amorphous indium gallium oxide with an atomic In:Ga ratio of 3:1, O atom (bonded to 4 In at 2.12 to 2.35 Å), non-defective cell, melt-quench realization 1 by LAK on r2SCAN geometries (remark: such values missed their lab check; a learned potential made the glass; the sign means little, as η is near 1) → ¹⁷O C_Q 1.74 MHz
removal of OH from gaseous HOCH2CH2OH to leave CH2CH2OH, parent molecule: ethylene glycol by ωB97M-V//ωB97X-D3(BJ) (remark: not checked against measurements) → energy required to break the bond at T = 0 K 4.05 eV
monoclinic hafnium(IV) oxide (space group P21/c), fluorine-silicon pair (F_i–Si_Hf), defect charge -1, C1 point symmetry by r²SCAN → length of the defect's Si-F bond 1.530 Å, net spin magnetic moment 0 Bohr magnetons
Al(OEt)3 adsorbed on bare Cu(111), coverage 0.67 per nm², intact by r2SCAN+rVV10 → shortest Al_ads–Cu_surf bond distance 2.46 Å, shortest O_ads–Cu_surf bond distance 2.08 Å, largest-magnitude change in Al-O bond length on adsorption (signed) 0.086 Å, largest-magnitude change in C-O bond length on adsorption (signed) 0.019 Å, largest-magnitude change in C-H bond length on adsorption (signed) 0.014 Å
GaN(0001) surface with 75% of the surface Ga sites terminated by NH2 and 25% by NH3, band of the rock of NH2 bonded to Ga (mixed with the wag of NH2 bonded to Ga; the 2nd highest in wavenumber of 3 such; 4 modes per cell), 1.0 nm² per periodic cell by r2SCAN+rVV10 (remark: the slab has an unscreened polarization field) → harmonic vibrational frequency of the band's lowest mode 823 cm⁻¹, harmonic vibrational frequency of the band's highest mode 859 cm⁻¹, harmonic wavenumber for polarization perpendicular to the surface 845 cm⁻¹, harmonic wavenumber ν̃ probed by an in-plane electric field 823 cm⁻¹
gaseous AlMe2Br, name: bromodimethylaluminium by PBE0-D3(BJ)//ωB97X-D3(BJ) → ionisation energy (vertical) 9.64 eV, adiabatic IE 9.27 eV
In-Ga-Zn oxide (amorphous, 1:1:4 metal atomic ratio), 12 Ga atoms, non-defective cell, melt-quench realization 4 by HSE06 on r2SCAN geometries (remark: such values missed their lab check; a learned potential made the glass) → average magnitude of the ⁷¹Ga quadrupole coupling constant C_Q over all Ga atoms 16.3 MHz
NaTl-type LiZn (space group Fd-3m), r2SCAN structure by LAK + Boltzmann transport with a constant mean free path (remark: the same calculation in r2SCAN missed its lab check) → ordinary Hall effect (OHE) coefficient at 295 K (weak field, negative for electrons) 0.522 ×10⁻¹⁰ m³/C
PtCl2(CO)2 + HN(CH3)2 → Pt(N(CH3)2)Cl(CO)2 + HCl (protonolysis, gas phase) by PBE0-D3(BJ)//ωB97X-D3(BJ) (remark: the same calculation in ωB97M-V missed its lab check on transition metals' reaction enthalpies) → enthalpy of reaction at 298 K 83.3 kJ/mol
CNH2(a) → NH2(a) + C(a), HfN(100), Hf/N termination by harmonic transition-state theory on rev-vdW-DF2 (remark: this method missed its lab check on barriers; the program warned about an electronic state) → 200 °C forward rate constant, log10(k/s⁻¹) 8.3, 300 °C forward rate constant, log10(k/s⁻¹) 9.2, 400 °C forward rate constant, log10(k/s⁻¹) 9.8, log10 of the reverse rate constant in s⁻¹ at 300 °C, per site at unit coverages 1.1
amorphous SiO2 with a surface OH concentration of 4.1 per nm², reaction O-SiH3* + H2O → O-SiH2(OH)* + H2 (co-reactant's ligand exchange; following O-H* + SiH3(NiPr2) → O-SiH3* + HNiPr2; the grafted Si is bonded to one O of the surface), in-plane supercell area 1.45 nm² by transition-state theory on r2SCAN+rVV10 (remark: this method missed its lab check on barriers; one patch of a glass that a learned potential made) → lg(k/s⁻¹), adsorbed state → TS, at 300 °C 1.5, lg(k/s⁻¹), adsorbed state → TS, at 400 °C 2.7
S/Ru(0001) with 15.9 S atoms nm⁻² adsorbed on the originally clean surface, 0.76 nm² slab cell by r2SCAN+rVV10 (remark: a rebuilt layer, which a real surface needn't reach) → Bader charge state (average net charge) of newly added S attached to 3 Ru -0.41 e, mean S-Ru bond distance for added S coordinated to 3 Ru 2.285 Å
amorphous gallium zinc oxide with an atomic Ga:Zn ratio of 1:5, Zn atom (bonded to 4 O; 3.80 Å from the defect) at interstitial H (charge -1; as H on metal; nearest metals Zn at 1.6 Å, Zn at 1.7 Å, Zn at 3.2 Å, Zn at 3.2 Å and Zn at 3.2 Å) by r²SCAN (remark: not checked against measurements; a learned potential made the glass; usually not the lowest form at this charge; without the cell's charged background, about 0.2 eV higher per unit of positive charge; with the core hole its sign may differ) → Zn 1s binding energy shift in the initial-state approximation, relative to the Zn mean in the pristine film -0.53 eV, Zn 1s BE shift (initial state only, same atom, defective minus pristine) -0.24 eV
low-density amorphous InGaZnO4 (5.53 g/cm³), O atom (neighbours Ga at 1.83 Å (which has 4 O), In at 2.07 Å (5 O), In at 2.27 Å (5 O); 2.6 Å from the defect) at interstitial H (charge -1; as H on metal; nearest metals In at 1.9 Å, In at 2.0 Å, In at 3.6 Å, In at 3.7 Å and In at 3.7 Å) by HSE06 on r2SCAN geometries (remark: such values missed their lab check; a learned potential made the glass; usually not the lowest form at this charge) → ¹⁷O C_Q 3.83 MHz, EFG tensor asymmetry 0.75
pristine α-Al2O3(0001), surface Al atom (bonded to 3 O, and to C of the adsorbate; 0.4 Å above the adsorbate-free surface's top heavy atom) beside intact adsorbed GaEt3, adsorbed at a surface density of 0.73 × 10¹⁴ per cm² by PBEsol ΔSCF on r2SCAN+rVV10 geometries (remark: its lab check passed, but had no case like this; its calibration, in a metal, may not carry over; at best metastable, as a reacted form is lower) → binding energy E_b of the aluminum 2p3/2 level with respect to the vacuum level of the surface without adsorbates (calibrated to one measured line) 78.25 eV
Si(110) surface with all other surface sites capped by H, reaction SbH3(g) → SbH2* + H* (dissociative adsorption) at two top atoms that surface each other across a trough (bare Si and bare Si), in-plane supercell area 1.25 nm² by RPBE//r2SCAN+rVV10 (remark: not checked against measurements) → reaction energy ΔE, separated reactants → product -2.09 eV
disilicon dinitride oxide (Si2N2O) (space group Cmc21), fluorine-for-oxygen substitution (F_O), charge -1, atom: N with 3 Si at 1.70 to 1.94 Å, 2.6 Å from the defect by HSE06 ΔSCF on r2SCAN geometries (remark: such values missed their lab check) → E_B(N 1s) − E_B(N 1s, perfect crystal) -1.39 eV
the gas-phase reaction ZnH(OEt) → Zn(OEt) + H by a collision-limit estimate on ωB97M(2)//PBE0-D3(BJ) (remark: not checked against measurements) → log₁₀ of the upper-bound high-pressure-limit rate coefficient in s⁻¹ at 200 °C -21.1, log₁₀ of the upper-bound high-pressure-limit rate coefficient in s⁻¹ at 300 °C -14.5, log₁₀ of the upper-bound high-pressure-limit rate coefficient in s⁻¹ at 400 °C -9.9
near-interface Si dangling bond (back bonds: 2 N, 1 O) in Si2N2O on Si(001), 3.4 Å into the amorphous Si2N2O from interface 2, total charge 0, reaction: Si-H + HF → Si-F + H2 by r2SCAN + harmonic transition-state theory (remark: one path at one site in one model; the reactants have a lower arrangement; only H's modes are counted; no tunnelling; not checked against measurements) → hydrogen-to-deuterium isotope effect on the forward reaction rate at 125 °C 3.3, hydrogen-to-deuterium isotope effect on the forward reaction rate at 400 °C 2.2
gas-phase reaction Rh(Me-amd)(CO)2 + HCl → RhH(Me-amd)Cl(CO)2, Me-amd: N,N'-dimethylacetamidinate by ωB97X-D3(BJ) (remark: a species has a lower, rearranged form; the path may end in a higher isomer of the product) → product Cl-H distance for the bond that was broken 3.99 Å, MBO(Cl···H) for the cleaved bond in the product 0.06, new Rh–Cl bond length in the product 2.45 Å, BO_Mayer(Rh–Cl) of the new bond in the product 0.80, new Rh–H bond length in the product 1.54 Å, BO_Mayer(Rh–H) of the new bond in the product 0.86
wurtzite ZnO (space group P63mc), Al on Zn's site next to a vacancy of Zn, in its lowest form at each charge by HSEsol (remark: not checked against measurements) → min eig(P_ij), elastic dipole tensor, q = +1, E_F − E_VBM = 0 (positive for expansion) -0.3 eV, intermediate principal value of the elastic dipole tensor (positive = expansive) for charge state +1, Fermi level at the VBM 1.2 eV, highest elastic dipole principal value for the defect with charge +1, Fermi level at the top of the valence band (expansion positive) 2.0 eV
InMo6S8 (space group R-3), r²SCAN geometry by LAK + Boltzmann transport with a constant mean free path (remark: the same calculation in r2SCAN missed its lab check; the mean Hall coefficient's sign depends on the scattering that is assumed) → single-band carrier concentration at 295 K from the absolute value of the mean R_H 0.805 ×10²² cm⁻³, Hall mobility per nanometre of carrier mean free path (T = 295 K) 1.82 cm²/Vs
TiP-type hafnium monophosphide (space group P63/mmc), r²SCAN geometry by LAK → ballistic-limit conductance per cross-sectional area, current crossing the (0001) plane 0.224 ×10¹⁵ S/m², ballistic-limit conductance per cross-sectional area, current crossing the (10-10) plane 0.324 ×10¹⁵ S/m², ballistic-limit conductance per cross-sectional area, current crossing the (11-20) plane 0.330 ×10¹⁵ S/m², ballistic-limit conductance per cross-sectional area, current crossing the (10-11) plane 0.319 ×10¹⁵ S/m²
Ca-doped, O-deficient Pca2_1 Hf0.5Zr0.5O2 with Ca on 3.12% of cation sites and O vacancies on 1.56% (charge-compensating) plus 1.56% (uncompensated) of the O sites, zero stress, single Zr16Hf15CaO62 SQS, lowest-energy unconstrained switching path found, 32 f.u. reversed by GGA-PBEsol (remark: not checked against measurements; the saddle is unconfirmed; a path that begins at a vacancy wasn't tried) → polarization reversal barrier 41.1 meV per formula unit
non-polar orthorhombic (Pbcn) HfO2 with Nd on 6.25% of the cation sites and compensating vacancies on 1.56% of the O sites, stress-free, one quasi-random Hf30Nd2O63 cell by HSE06 on r2SCAN+rVV10 geometries (remark: not checked against measurements) → total energy relative to the ferroelectric orthorhombic phase (Pca21) 23.2 meV per formula unit
In-Ga-Zn oxide (amorphous, 4:2:3 metal atomic ratio), In atom (bonded to 5 O at 2.08 to 2.19 Å), non-defective cell, melt-quench realization 1 by r2SCAN with semicore states (remark: such values missed their lab check, which had only other elements; a learned potential made the glass) → ¹¹⁵In NQCC (C_Q) 299 MHz
P substituting for one Ir atom in the outermost plane of stepped Ir(211) by RPBE on rescaled rev-vdW-DF2 geometries (remark: the same calculation in rev-vdW-DF2 missed its lab check on pure metals) → E_form(P_Ir) with respect to PH3(g) − 3/2 H2(g) and solid Ir -1.44 eV, E_segr from a like site at 4.6 Å depth to this site (negative if exothermic) -2.95 eV
anatase TiO2:Sr (1 Sr replacing Ti, 1 O vacancy, 16-formula-unit cell), most stable of the configurations tested, unstressed by r2SCAN+rVV10 (remark: this method missed its lab check; the rutile cell is partly reconstructed; the rutile cell can't hold a distortion that may lower it; these methods wrongly put other TiO2 phases below rutile) → energy relative to rutile -15.2 meV per formula unit
SiC (polytype 3C, space group F-43m, dopant In, C-site dopant occupancy 3.12%, concentration 1.5×10²¹ cm⁻³), periodically repeated neutral dopants, lattice constants fixed at the undoped r2SCAN values, no SOC by r²SCAN (remark: not checked against measurements) → calculated mean energy of the lowest majority-spin impurity band in the gap (above the valence band edge) 1.28 eV, calculated bottom of the lowest majority-spin impurity band in the gap (above the valence band edge) 1.13 eV, calculated top of the lowest majority-spin impurity band in the gap (above the valence band edge) 1.73 eV, fractional occupation of the lowest-energy majority-spin impurity band in the gap 100 %, share on In of the lowest majority-spin impurity band in the gap 31 %, share on In's neighbors of the lowest majority-spin impurity band in the gap 26 %
TiN (100), bare, reaction [C2H2N3]* + MoCl5 → Cl* + [C2H2N3]MoCl4* at a full inhibitor layer of 1,2,4-triazole (bound by triazole → C2H2N3* + ½ H2; 5.6 per nm²), in-plane cell area 1.78 nm² by r2SCAN+rVV10 (remark: not checked against measurements; from a constrained structure, not a true saddle) → transition-state energy relative to the separated reactants 3.33 eV, activation energy from the adsorbed state 4.65 eV
a free-standing (100) film of 8 cation layers cut from tetragonal (P42/nmc) ZrO2, indexed on a 3.6 × 3.6 × 5.2 Å cell, with 5 H2O taken up on each face per 37 Å² cell by r2SCAN+rVV10 (remark: the same calculation in HSE06 missed its lab check; some molecules are loosely bound and turn easily; sensitive to the arrangement of H; the k-mesh can miss a band edge) → ionization energy from the bulk VBM averaged over both surfaces 6.09 eV
amorphous indium zinc oxide with an atomic In:Zn ratio of 1:1, In atom (neighbours O at 2.08, 2.18, 2.22 and 2.24 Å; H at 1.80 Å; nearest metal Zn at 3.00 Å; 1.8 Å from the defect) at an O vacancy holding two H (charge 0; as two H on metals; the missing O was bonded to 2 In and 1 Zn; nearest metals Zn at 1.9 Å, In at 2.0 Å, In at 2.1 Å, In at 3.1 Å and In at 3.4 Å) by LAK ΔSCF on r2SCAN geometries (remark: not checked against measurements; a learned potential made the glass; includes a lasting rearrangement of the glass) → In 3d core-level shift (CLS) from the mean In binding energy in the pristine film 0.17 eV